First-principles data

Compound & Functional & Remark & Activation barrier from reactants adsorbed at infinite separation [eV] \\
\hline
the reaction AlH(CH3)2Cl* + TaCl4* → Ta(CH3)Cl4* + AlH(CH3)Cl* on Al-terminated Al3Ta(110) & rev-vdW-DF2 & this method missed its lab check; the program warned about an electronic state; the saddle is only one stage's, and another may be higher; the barrier may be too low, as DFT didn't follow the whole path; DFT didn't follow the whole path & 2.08 \\
the reaction CHCHCHCHCCHC* + O* → CCHCHCHCCHC* + OH* on Ni(111) & r²SCAN+rVV10//rev-vdW-DF2 & the same calculation in rev-vdW-DF2 missed its lab check & 1.12 \\
N2H4* + F* → NH2NH* + HF* on the Mo/N-terminated β-Mo2N(001) surface & optB88-vdW//rev-vdW-DF2 & the same calculation in rev-vdW-DF2 missed its lab check; a lower minimum lies just before the saddle & 1.07 \\
the reaction CH3NCHO* + O* → CH3NCO* + OH* on Cu(111) & optB88-vdW//rev-vdW-DF2 & the same calculation in rev-vdW-DF2 missed its lab check & 1.63 \\